Simulation summary

ZnPbO3 (R-3)
functional: PBEsol
relative energy vs. R3c ordering: 25.62 meV/atom